Relaxed structures from a DFT study of a Si dangling bond (backed by three C) near the interface of Al2O3 on 4H-SiC(0001)

They can include metastable forms and reference structures, such as a clean host or a free molecule. Learned potentials proposed many of the starting structures, and made any amorphous part.

A reaction's end (Al50C75H6NO81Si75, net moment 1 μB), relaxed in r2SCAN:
288
Lattice="11.0974 0 0 -0.4268 11.0892 0 0.2194 0.2714 24.2736" pbc="T T T"
C 8.18 0.788 0.138
C 10.341 3.107 0.239
C 7.319 3.737 0.237
C 4.289 4.453 0.165
C 6.493 6.665 0.189
C 0.467 8.227 0.154
C 5.606 9.619 0.235
C 0.038 0.13 0.309
C 5.183 1.515 0.311
C 3.477 7.548 0.306
C 8.688 8.914 0.275
C 2.225 2.346 0.357
C 1.308 5.266 0.393
C 9.472 5.988 0.429
C 2.643 10.409 0.532
Si 6.493 0.262 0.812
Si 8.62 2.517 0.796
Si 5.608 3.269 0.838
Si 4.76 6.197 0.756
Si 1.733 7.043 0.85
Si 6.908 8.403 0.805
Si 0.89 9.924 0.85
Si 0.471 1.864 0.889
Si 7.739 5.454 0.886
Si 9.003 10.688 0.886
Si 3.495 1.058 0.952
Si 2.65 4.063 0.994
Si 9.936 7.71 0.971
Si 3.966 9.206 1
Si 10.72 4.756 1.065
C 6.473 0.307 2.744
C 8.611 2.527 2.738
C 4.751 6.234 2.712
C 6.92 8.436 2.736
C 3.481 1.079 2.83
C 0.502 1.82 2.792
C 5.608 3.277 2.755
C 2.628 4.039 2.849
C 7.741 5.481 2.786
C 1.77 6.993 2.771
C 9.903 7.716 2.838
C 0.902 9.938 2.779
C 9.018 10.67 2.785
C 10.731 4.757 2.897
C 3.923 9.203 2.861
Si 1.766 0.571 3.413
Si 9.878 1.31 3.4
Si 6.9 2.037 3.368
Si 3.919 2.801 3.436
Si 9.007 4.244 3.43
Si 6.029 5.003 3.385
Si 3.06 5.774 3.41
Si 8.179 7.21 3.405
Si 5.208 7.946 3.391
Si 2.194 8.713 3.42
Si 10.303 9.45 3.424
Si 7.316 10.168 3.391
Si 4.351 10.93 3.431
Si 0.923 3.524 3.465
Si 0.079 6.495 3.458
C 1.769 0.568 5.314
C 9.879 1.313 5.309
C 6.891 2.045 5.289
C 3.91 2.794 5.329
C 0.924 3.524 5.347
C 9.018 4.257 5.324
C 6.032 5.008 5.296
C 3.055 5.758 5.316
C 0.073 6.487 5.343
C 8.175 7.22 5.309
C 5.194 7.952 5.303
C 2.195 8.703 5.322
C 10.306 9.449 5.319
C 7.315 10.174 5.298
C 4.335 10.926 5.324
Si 6.468 0.32 5.924
Si 3.477 1.064 5.933
Si 0.49 1.795 5.94
Si 8.589 2.536 5.932
Si 5.621 3.284 5.926
Si 2.632 4.028 5.944
Si 10.731 4.756 5.946
Si 7.741 5.496 5.926
Si 4.762 6.238 5.933
Si 9.88 7.722 5.933
Si 6.895 8.453 5.927
Si 3.911 9.192 5.928
Si 0.916 9.933 5.937
Si 9.021 10.676 5.925
Si 1.777 6.98 5.951
C 6.459 0.318 7.816
C 3.474 1.063 7.823
C 0.491 1.794 7.831
C 8.582 2.538 7.83
C 5.619 3.289 7.826
C 2.629 4.023 7.841
C 10.729 4.753 7.835
C 7.749 5.501 7.817
C 4.761 6.24 7.835
C 1.774 6.968 7.846
C 9.878 7.723 7.818
C 6.889 8.457 7.822
C 3.906 9.193 7.835
C 0.919 9.924 7.828
C 9.021 10.678 7.819
Si 8.155 0.807 8.448
Si 5.186 1.559 8.435
Si 10.295 3.02 8.444
Si 6.48 6.73 8.447
Si 8.595 8.951 8.446
Si 10.736 11.152 8.447
Si 2.2 2.294 8.453
Si 7.319 3.792 8.469
Si 4.337 4.514 8.457
Si 1.338 5.242 8.469
Si 9.453 6.002 8.45
Si 3.477 7.472 8.462
Si 0.486 8.198 8.458
Si 5.613 9.687 8.467
Si 2.621 10.429 8.456
C 8.134 0.799 10.347
C 5.179 1.571 10.312
C 10.279 3.004 10.328
C 9.466 6.016 10.328
C 6.483 6.729 10.335
C 8.592 8.956 10.334
C 10.739 11.136 10.339
C 2.205 2.3 10.365
C 7.319 3.81 10.399
C 4.332 4.519 10.386
C 1.328 5.223 10.381
C 3.47 7.467 10.383
C 0.491 8.183 10.355
C 5.608 9.684 10.388
C 2.619 10.435 10.363
Si 0.482 1.783 10.918
Si 8.566 2.517 10.909
Si 4.785 6.255 10.882
Si 9.012 10.675 10.928
Si 6.422 0.332 10.992
Si 3.487 1.073 10.952
Si 5.615 3.274 10.968
Si 2.613 4.019 10.966
Si 10.688 4.737 10.963
Si 7.8 5.552 11.031
Si 1.749 6.938 10.975
Si 9.871 7.734 10.973
Si 6.903 8.452 10.987
Si 3.896 9.204 10.977
Si 0.918 9.899 10.966
H 0.51 1.747 12.395
O 10.549 4.662 12.547
O 6.212 0.44 12.635
O 3.601 1.134 12.624
O 8.44 2.434 12.569
O 5.551 3.191 12.646
O 1.818 6.89 12.637
O 9.755 7.9 12.63
O 6.916 8.256 12.608
O 3.824 9.283 12.629
O 0.904 9.697 12.612
O 9.069 10.728 12.568
O 2.73 4.015 12.652
O 7.966 5.727 12.668
N 4.995 6.401 12.733
H 5.757 7.136 12.83
H 5.338 5.546 13.178
H 4.232 6.787 13.301
Al 4.276 10.882 13.536
Al 3.88 2.797 13.618
Al 8.166 7.421 13.598
Al 6.879 2.283 13.718
Al 9.321 4.083 13.678
Al 1.965 8.494 13.694
Al 10.16 9.435 13.727
Al 9.557 1.037 13.782
Al 2.456 5.352 13.98
O 10.299 2.615 14.175
O 10.504 11.129 14.419
O 7.951 1.004 14.62
O 5.019 1.792 14.63
O 7.679 3.748 14.556
O 8.697 8.88 14.648
O 2.718 10.141 14.603
O 2.891 7.035 14.704
O 2.057 1.735 14.811
O 3.875 4.331 14.757
O 0.458 8.719 14.771
Al 1.13 11.085 14.862
O 1.188 4.548 14.976
O 9.692 5.247 15.04
Al 0.681 2.802 15.086
O 5.199 10.371 15.118
O 7.544 6.812 15.232
Al 7.84 5.112 15.722
Al 6.68 11.155 15.809
Al 0.057 5.518 15.979
Al 3.865 9.575 16.071
Al 4.689 1.359 16.305
Al 8.094 8.372 16.276
Al 4.397 4.361 16.453
Al 2.875 7.148 16.482
O 0.993 6.869 16.597
Al 0.39 8.6 16.605
O 0.63 10.657 16.588
O 11.004 2.39 16.667
O 6.188 4.327 16.703
O 4.561 7.971 16.744
O 2.336 8.853 16.849
O 6.353 1.352 16.87
O 7.408 10.025 16.925
O 3.488 11.059 17.039
O 9.708 8.443 17.127
O 4.009 2.751 17.186
O 3.222 5.513 17.247
O 8.766 5.042 17.298
Al 0.264 0.907 17.531
Al 6.838 2.899 17.647
O 0.241 4.733 17.606
Al 9.95 3.574 17.731
O 7.218 7.487 17.775
O 8.509 2.527 17.932
Al 1.94 10.419 17.883
Al 5.422 7.761 18.325
O 1.859 1.062 18.352
Al 1.8 5.191 18.356
Al 8.518 6.423 18.389
O 9.695 11.283 18.523
O 0.613 8.983 18.569
Al 3.218 2.13 18.657
Al 7.164 10.281 18.724
Al 9.945 8.93 18.938
O 5.574 9.533 18.897
O 2.265 3.59 19.147
O 10.438 2.793 19.297
O 6.202 3.35 19.315
Al 9.137 1.454 19.381
O 5.526 6.21 19.437
O 9.764 7.17 19.394
O 2.623 9.997 19.448
O 7.364 0.802 19.543
O 4.552 1.14 19.532
O 3.745 7.815 19.501
O 1.602 6.411 19.629
Al 1.978 8.263 19.633
O 8.34 9.374 19.669
Al 4.271 10.406 19.727
O 8.202 5.357 19.78
Al 6.558 4.94 19.986
Al 0.838 3.058 20.094
Al 5.935 1.983 20.438
Al 4.433 6.815 20.745
Al 9.382 6.222 20.929
O 1.311 1.628 20.961
O 9.573 1.017 21.147
O 10.467 9.639 21.105
O 0.64 4.363 21.196
Al 1.46 6.013 21.438
Al 11.222 0.326 21.524
O 4.366 2.67 21.512
O 1.758 8.337 21.468
Al 8.561 9.175 21.47
O 4.419 10.146 21.477
O 3.392 5.595 21.567
O 8.216 7.372 21.658
O 5.623 7.735 21.735
O 7.185 2.262 21.811
O 6.463 5.032 21.801
O 10.881 6.807 21.765
Al 2.846 1.608 21.927
O 7.194 10.243 22.005
O 9.223 4.649 22.063
Al 2.865 9.534 22.244
O 2.103 11.059 22.325
Al 8.258 0.838 22.384
Al 0.037 8.464 22.448
Al 6.823 6.721 22.51
Al 7.666 3.873 22.559
Al 3.92 4.154 22.578
Al 5.629 9.415 22.555
Al 10.854 4.288 22.759
O 9.361 9.091 23.14
O 11.116 0.541 23.194
O 2.599 2.878 23.158
O 1.248 5.348 23.236
O 3.751 8.357 23.212
H 5.369 1.777 23.489
H 9.739 6.309 23.615

A reaction's end (Al50C75H6NO81Si75, net moment 1 μB), relaxed in r2SCAN:
288
Lattice="11.0974 0 0 -0.4268 11.0892 0 0.2194 0.2714 24.2736" pbc="T T T"
C 8.168 0.786 0.117
C 10.314 3.068 0.217
C 7.302 3.735 0.212
C 4.269 4.427 0.172
C 6.473 6.644 0.22
C 0.426 8.196 0.201
C 5.575 9.617 0.174
C 0.046 0.08 0.29
C 5.162 1.505 0.31
C 3.418 7.5 0.27
C 8.665 8.903 0.256
C 2.577 10.464 0.28
C 2.202 2.325 0.372
C 1.279 5.224 0.371
C 9.446 5.968 0.423
Si 6.474 0.254 0.798
Si 8.594 2.51 0.79
Si 5.595 3.259 0.839
Si 4.728 6.178 0.761
Si 6.879 8.389 0.788
Si 0.446 1.829 0.88
Si 7.717 5.438 0.901
Si 1.69 7.004 0.861
Si 3.912 9.194 0.894
Si 0.861 9.885 0.88
Si 8.988 10.671 0.853
Si 3.479 1.06 0.979
Si 2.625 4.044 0.998
Si 10.691 4.729 1.048
Si 9.902 7.688 0.983
C 6.455 0.286 2.72
C 8.585 2.511 2.724
C 5.587 3.258 2.747
C 4.721 6.214 2.703
C 6.891 8.427 2.711
C 3.458 1.047 2.822
C 0.476 1.793 2.775
C 2.603 4.014 2.844
C 7.717 5.46 2.788
C 1.735 6.956 2.771
C 9.866 7.694 2.838
C 3.876 9.192 2.77
C 0.899 9.913 2.772
C 9.007 10.656 2.752
C 10.702 4.73 2.88
Si 1.741 0.547 3.414
Si 9.853 1.292 3.392
Si 6.877 2.017 3.363
Si 3.898 2.778 3.433
Si 8.98 4.224 3.432
Si 6.002 4.985 3.387
Si 3.032 5.749 3.413
Si 8.145 7.192 3.406
Si 5.171 7.935 3.357
Si 2.172 8.68 3.407
Si 10.283 9.429 3.414
Si 7.301 10.15 3.375
Si 4.33 10.898 3.408
Si 0.895 3.501 3.458
Si 0.045 6.468 3.459
C 1.743 0.545 5.301
C 9.851 1.291 5.292
C 6.865 2.02 5.274
C 3.885 2.767 5.316
C 0.895 3.5 5.334
C 8.99 4.236 5.32
C 6.003 4.986 5.288
C 3.028 5.732 5.308
C 0.042 6.463 5.336
C 8.141 7.199 5.301
C 5.161 7.936 5.27
C 2.173 8.676 5.302
C 10.282 9.428 5.302
C 7.293 10.15 5.278
C 4.311 10.895 5.296
Si 6.444 0.293 5.913
Si 3.454 1.036 5.923
Si 0.462 1.772 5.933
Si 8.562 2.513 5.928
Si 5.596 3.26 5.922
Si 2.604 4.003 5.94
Si 10.704 4.733 5.947
Si 7.71 5.476 5.93
Si 4.734 6.218 5.929
Si 1.749 6.955 5.948
Si 9.849 7.7 5.929
Si 6.861 8.43 5.922
Si 3.884 9.167 5.921
Si 0.893 9.907 5.928
Si 8.995 10.653 5.918
C 6.432 0.29 7.8
C 3.45 1.035 7.804
C 0.463 1.769 7.814
C 8.555 2.514 7.818
C 5.594 3.263 7.811
C 2.601 3.996 7.826
C 10.703 4.732 7.829
C 7.715 5.481 7.816
C 4.73 6.215 7.823
C 1.746 6.945 7.833
C 9.847 7.702 7.806
C 6.853 8.428 7.815
C 3.877 9.167 7.818
C 0.893 9.898 7.81
C 8.991 10.651 7.803
Si 8.127 0.783 8.44
Si 5.162 1.534 8.427
Si 2.175 2.267 8.44
Si 10.269 2.997 8.436
Si 9.421 5.982 8.448
Si 8.559 8.926 8.445
Si 2.595 10.402 8.445
Si 10.707 11.125 8.432
Si 7.292 3.77 8.468
Si 4.311 4.485 8.454
Si 1.316 5.219 8.47
Si 6.437 6.702 8.47
Si 3.45 7.446 8.464
Si 0.456 8.172 8.451
Si 5.582 9.659 8.465
C 8.108 0.778 10.335
C 5.157 1.541 10.297
C 2.178 2.263 10.34
C 10.258 2.985 10.315
C 9.432 5.999 10.318
C 0.459 8.162 10.342
C 8.55 8.932 10.327
C 2.59 10.407 10.345
C 10.708 11.11 10.315
C 7.296 3.788 10.39
C 4.304 4.473 10.355
C 1.314 5.202 10.379
C 6.426 6.694 10.367
C 3.439 7.443 10.369
C 5.571 9.657 10.377
Si 3.465 1.044 10.935
Si 0.458 1.754 10.895
Si 8.544 2.5 10.896
Si 10.67 4.726 10.944
Si 0.889 9.879 10.948
Si 8.983 10.651 10.916
Si 6.396 0.3 10.98
Si 5.591 3.245 10.968
Si 2.598 3.973 10.965
Si 7.763 5.536 11.041
Si 4.713 6.199 10.953
Si 1.726 6.927 10.98
Si 9.839 7.718 10.964
Si 6.851 8.419 11.01
Si 3.863 9.173 10.975
H 0.489 1.71 12.369
O 10.537 4.678 12.523
O 6.203 0.393 12.618
O 3.582 1.096 12.602
O 8.442 2.43 12.559
O 5.567 3.151 12.635
O 2.715 3.932 12.635
O 1.805 6.925 12.638
O 9.737 7.901 12.619
O 6.883 8.282 12.617
O 3.767 9.278 12.63
O 0.875 9.694 12.595
O 9.076 10.736 12.553
O 7.963 5.718 12.674
N 4.55 6.112 12.742
H 5.255 5.464 13.102
H 4.798 7.021 13.137
Al 4.271 10.89 13.523
Al 8.125 7.444 13.559
Al 9.58 1.066 13.746
Al 6.887 2.318 13.699
Al 3.756 2.726 13.673
Al 9.341 4.103 13.665
Al 1.997 8.517 13.684
Al 10.189 9.455 13.693
Al 2.79 5.512 13.804
O 10.341 2.642 14.126
O 10.531 11.164 14.385
O 7.969 1.023 14.597
O 5.018 1.743 14.606
O 7.719 3.759 14.574
O 8.706 8.924 14.62
O 2.722 10.214 14.605
O 2.121 1.821 14.725
O 2.919 7.178 14.737
O 3.928 4.284 14.761
O 0.468 8.76 14.777
Al 1.144 11.16 14.844
O 1.321 4.636 14.899
Al 0.744 2.917 14.992
O 9.771 5.217 15.06
O 5.217 10.345 15.114
O 7.627 6.819 15.239
H 5.338 6.291 15.607
Al 7.946 5.119 15.736
Al 6.696 11.151 15.756
Al 0.19 5.533 15.921
Al 3.847 9.618 16.051
Al 8.164 8.401 16.229
Al 4.761 1.407 16.299
Al 4.482 4.45 16.417
Al 2.85 7.186 16.492
O 11.042 2.432 16.588
O 0.997 6.921 16.635
Al 0.396 8.643 16.598
O 0.649 10.774 16.587
O 6.286 4.366 16.765
O 2.327 8.918 16.841
O 6.432 1.385 16.869
O 4.539 8.022 16.863
O 7.391 10.023 16.907
O 3.523 11.123 17.028
O 9.725 8.491 17.142
O 4.098 2.814 17.165
O 8.892 5.068 17.323
O 3.266 5.562 17.276
Al 0.281 1.01 17.572
O 0.366 4.739 17.605
Al 6.894 2.935 17.696
Al 10.076 3.594 17.704
O 7.308 7.455 17.719
Al 1.956 10.481 17.842
O 8.581 2.62 18.052
Al 5.647 7.789 18.228
O 1.9 1.144 18.38
Al 1.883 5.204 18.403
Al 8.661 6.481 18.359
O 9.71 11.233 18.531
Al 3.317 2.17 18.609
O 0.597 9.1 18.596
Al 7.133 10.328 18.68
O 5.563 9.494 18.905
Al 9.915 9.105 18.961
O 10.687 2.606 19.177
O 2.399 3.601 19.217
Al 9.186 1.466 19.375
O 6.198 3.462 19.358
O 9.834 7.26 19.415
O 2.7 10.03 19.353
O 7.399 0.835 19.532
O 4.632 1.201 19.477
O 5.375 6.464 19.523
O 8.206 9.325 19.605
O 1.692 6.462 19.681
Al 4.318 10.479 19.675
O 8.151 5.519 19.768
Al 1.793 8.44 19.817
Al 6.492 5.121 19.944
Al 1.034 2.854 20.106
Al 5.943 2.057 20.457
O 3.403 8.15 20.584
Al 9.441 6.301 20.919
O 1.53 1.379 21.037
O 10.219 9.714 20.951
Al 4.428 6.902 21.063
O 9.635 1.186 21.184
O 0.668 4.191 21.175
Al 1.502 5.825 21.423
Al 8.527 9.196 21.401
O 4.521 10.344 21.44
Al 11.168 0.277 21.482
O 1.377 9.085 21.511
O 4.429 2.569 21.598
O 3.42 5.481 21.598
O 11.022 6.852 21.736
O 8.284 7.407 21.703
O 7.215 2.344 21.794
O 6.453 5.152 21.781
O 5.733 7.891 21.855
O 9.25 4.698 22.017
Al 3.034 9.337 22.033
O 7.28 10.375 21.956
Al 2.996 1.446 22.123
Al 8.279 0.953 22.374
Al 7.661 3.964 22.522
Al -0.002 8.534 22.522
Al 5.766 9.611 22.482
Al 3.936 4.073 22.613
Al 6.889 6.794 22.566
Al 10.843 4.202 22.73
O 2.751 10.962 23.029
O 0.379 0.358 23.138
O 3.512 8.034 23.113
O 9.365 9.152 23.114
O 2.603 2.82 23.171
O 1.227 5.253 23.214
H 5.358 1.77 23.49
H 9.717 6.286 23.609

A reaction's end (Al50C75H6NO81Si75, net moment 1 μB), relaxed in r2SCAN:
288
Lattice="11.0974 0 0 -0.4268 11.0892 0 0.2194 0.2714 24.2736" pbc="T T T"
C 8.182 0.787 0.144
C 10.343 3.106 0.244
C 7.321 3.735 0.244
C 4.291 4.451 0.172
C 6.496 6.663 0.196
C 0.469 8.225 0.163
C 5.609 9.617 0.241
C 0.04 0.129 0.315
C 5.185 1.513 0.317
C 3.478 7.544 0.312
C 8.691 8.912 0.282
C 2.227 2.344 0.363
C 1.31 5.263 0.401
C 9.474 5.986 0.437
C 2.645 10.405 0.535
Si 6.495 0.26 0.818
Si 8.623 2.515 0.803
Si 5.61 3.266 0.844
Si 4.761 6.195 0.763
Si 6.91 8.4 0.812
Si 0.472 1.863 0.896
Si 7.741 5.451 0.894
Si 1.735 7.04 0.859
Si 0.891 9.922 0.856
Si 9.005 10.686 0.894
Si 3.497 1.054 0.958
Si 2.652 4.06 1.002
Si 9.938 7.708 0.979
Si 3.968 9.202 1.005
Si 10.722 4.754 1.073
C 8.612 2.523 2.744
C 4.752 6.23 2.719
C 6.921 8.432 2.743
C 6.474 0.303 2.75
C 3.482 1.074 2.836
C 0.502 1.816 2.798
C 5.608 3.273 2.762
C 7.742 5.476 2.793
C 1.771 6.988 2.779
C 9.903 7.712 2.845
C 0.903 9.934 2.786
C 9.018 10.666 2.792
C 2.629 4.035 2.856
C 10.731 4.753 2.905
C 3.924 9.199 2.867
Si 1.766 0.566 3.42
Si 9.879 1.306 3.407
Si 6.9 2.033 3.375
Si 3.919 2.796 3.443
Si 9.007 4.24 3.437
Si 6.029 4.998 3.393
Si 3.061 5.769 3.418
Si 8.179 7.205 3.414
Si 5.208 7.941 3.398
Si 2.195 8.709 3.428
Si 10.303 9.446 3.432
Si 7.317 10.164 3.398
Si 4.351 10.924 3.438
Si 0.923 3.52 3.472
Si 0.08 6.49 3.467
C 1.768 0.561 5.321
C 9.878 1.308 5.315
C 6.89 2.038 5.295
C 3.909 2.786 5.336
C 9.017 4.251 5.332
C 6.03 5.001 5.304
C 3.055 5.751 5.324
C 8.174 7.214 5.317
C 5.194 7.945 5.31
C 2.194 8.696 5.33
C 10.305 9.443 5.326
C 7.314 10.168 5.304
C 4.334 10.918 5.331
C 0.923 3.518 5.354
C 0.073 6.481 5.352
Si 6.467 0.313 5.932
Si 3.476 1.056 5.941
Si 0.489 1.789 5.946
Si 8.588 2.53 5.939
Si 5.62 3.277 5.933
Si 7.74 5.49 5.933
Si 4.761 6.231 5.942
Si 9.879 7.716 5.941
Si 6.894 8.448 5.935
Si 3.91 9.184 5.937
Si 0.915 9.926 5.945
Si 9.02 10.671 5.932
Si 2.631 4.021 5.951
Si 10.73 4.75 5.953
Si 1.777 6.973 5.962
C 6.457 0.31 7.823
C 3.472 1.052 7.83
C 0.489 1.786 7.835
C 8.579 2.531 7.837
C 5.617 3.28 7.833
C 2.627 4.014 7.848
C 10.727 4.747 7.842
C 7.745 5.494 7.825
C 4.758 6.229 7.845
C 9.877 7.716 7.826
C 6.886 8.453 7.828
C 3.904 9.18 7.845
C 0.918 9.914 7.836
C 9.018 10.671 7.825
C 1.774 6.96 7.859
Si 5.184 1.55 8.443
Si 10.292 3.013 8.448
Si 8.152 0.799 8.456
Si 2.198 2.285 8.457
Si 7.315 3.785 8.477
Si 4.335 4.5 8.466
Si 1.335 5.232 8.479
Si 9.45 5.997 8.456
Si 6.476 6.727 8.452
Si 3.479 7.459 8.479
Si 0.484 8.188 8.469
Si 8.592 8.945 8.455
Si 5.609 9.679 8.479
Si 2.62 10.417 8.463
Si 10.733 11.143 8.452
C 5.175 1.558 10.318
C 10.277 2.997 10.332
C 9.463 6.013 10.334
C 6.479 6.729 10.334
C 8.587 8.95 10.339
C 10.737 11.126 10.343
C 8.13 0.792 10.355
C 2.2 2.287 10.367
C 7.313 3.804 10.409
C 4.328 4.498 10.392
C 1.322 5.21 10.392
C 3.475 7.446 10.415
C 0.492 8.17 10.37
C 5.597 9.678 10.399
C 2.618 10.417 10.367
Si 3.482 1.057 10.949
Si 0.478 1.773 10.918
Si 8.565 2.512 10.91
Si 4.798 6.224 10.893
Si 9.009 10.667 10.934
Si 6.415 0.322 11.002
Si 5.608 3.254 10.993
Si 2.607 4.003 10.977
Si 10.679 4.731 10.967
Si 7.793 5.556 11.019
Si 1.748 6.92 10.991
Si 9.866 7.733 10.983
Si 6.891 8.452 11.01
Si 3.893 9.19 11.001
Si 0.918 9.891 10.97
H 0.5 1.743 12.395
O 10.51 4.671 12.55
O 6.209 0.441 12.645
O 3.567 1.104 12.616
O 8.453 2.43 12.573
O 9.754 7.906 12.641
O 6.911 8.314 12.617
O 0.912 9.695 12.618
O 9.083 10.729 12.574
O 5.551 3.16 12.661
O 2.694 4.002 12.665
O 7.896 5.779 12.66
O 1.822 6.863 12.657
O 3.796 9.27 12.658
N 5.076 6.166 12.756
H 6.11 6.092 12.876
H 4.736 5.34 13.263
H 4.789 7.013 13.252
Al 8.14 7.489 13.597
Al 4.279 10.911 13.572
Al 6.88 2.289 13.69
Al 3.703 2.704 13.701
Al 9.327 4.065 13.702
Al 2.015 8.508 13.697
Al 10.189 9.443 13.729
Al 9.563 1.038 13.778
Al 2.436 5.407 13.962
O 10.307 2.614 14.184
O 10.534 11.153 14.41
O 7.679 3.76 14.549
O 7.953 1.016 14.616
O 4.934 1.717 14.633
O 2.738 10.182 14.624
O 2.091 1.805 14.739
O 2.904 7.064 14.717
O 8.714 8.918 14.66
O 3.846 4.322 14.759
O 0.486 8.736 14.776
Al 1.153 11.111 14.851
O 1.181 4.582 14.97
Al 0.685 2.84 15.081
O 9.693 5.238 15.054
O 5.225 10.351 15.134
O 7.561 6.838 15.234
Al 7.846 5.132 15.717
Al 6.695 11.159 15.808
Al 0.057 5.54 15.988
Al 3.887 9.579 16.089
Al 4.704 1.357 16.336
Al 8.11 8.393 16.283
Al 4.394 4.37 16.45
Al 2.882 7.159 16.489
O 0.999 6.884 16.609
Al 0.408 8.617 16.606
O 0.663 10.699 16.581
O 11.042 2.409 16.665
O 6.186 4.34 16.694
O 4.569 7.975 16.765
O 6.373 1.374 16.859
O 2.347 8.868 16.857
O 7.424 10.042 16.937
O 9.725 8.461 17.129
O 3.516 11.056 17.07
O 4.015 2.758 17.193
O 8.761 5.052 17.304
O 3.225 5.522 17.252
Al 0.286 0.928 17.541
Al 6.856 2.921 17.64
O 0.243 4.752 17.612
Al 9.96 3.589 17.732
O 7.229 7.502 17.784
O 8.525 2.536 17.926
Al 1.954 10.432 17.893
Al 5.433 7.77 18.34
O 1.878 1.078 18.365
Al 1.804 5.206 18.363
Al 8.521 6.433 18.396
O 10.141 0.207 18.522
O 0.623 9.004 18.57
Al 3.234 2.148 18.675
Al 7.174 10.291 18.732
Al 9.956 8.941 18.939
O 5.585 9.542 18.913
O 2.273 3.606 19.154
O 10.453 2.801 19.293
O 6.217 3.36 19.312
Al 9.153 1.462 19.382
O 5.532 6.221 19.449
O 9.772 7.18 19.396
O 7.378 0.816 19.544
O 4.569 1.148 19.539
O 3.753 7.832 19.519
O 2.627 10.011 19.464
O 1.608 6.425 19.636
Al 1.985 8.277 19.645
O 8.354 9.388 19.674
Al 4.277 10.411 19.74
O 8.209 5.366 19.788
Al 6.564 4.949 19.994
Al 0.847 3.069 20.1
Al 5.957 1.988 20.434
Al 4.438 6.825 20.759
Al 9.389 6.23 20.935
O 1.319 1.64 20.968
O 9.587 1.026 21.148
O 10.476 9.646 21.114
O 0.642 4.373 21.201
Al 1.465 6.021 21.446
Al 11.237 0.331 21.531
O 4.369 2.679 21.514
O 1.76 8.345 21.479
Al 8.571 9.183 21.475
O 4.422 10.156 21.493
O 3.396 5.603 21.576
O 8.221 7.38 21.661
O 5.632 7.746 21.745
O 7.196 2.269 21.814
O 6.469 5.04 21.807
O 10.886 6.813 21.773
Al 2.854 1.612 21.932
O 7.203 10.253 22.007
O 9.227 4.656 22.07
Al 2.868 9.54 22.261
O 2.094 11.063 22.326
Al 8.273 0.845 22.389
Al 6.831 6.728 22.517
Al 0.042 8.469 22.458
Al 7.671 3.88 22.566
Al 3.923 4.158 22.585
Al 5.641 9.426 22.56
Al 10.858 4.292 22.765
O 9.365 9.092 23.148
O 11.11 0.545 23.202
O 2.603 2.879 23.166
O 1.251 5.349 23.243
O 3.746 8.349 23.219
H 5.372 1.775 23.494
H 9.739 6.309 23.623
